When W on the vanadium site (W<sub>V</sub>) in rutile vanadium dioxide (x_W = 25%) is calculated with TPSS, the density of states within about 0.4 eV of the Fermi energy is 0.391 states/eV per atom, the spin polarization ratio near the Fermi energy is 95.67 %, the total magnetic moment per cell is 5 μB and the maximum site-projected spin moment is 1.302 μB.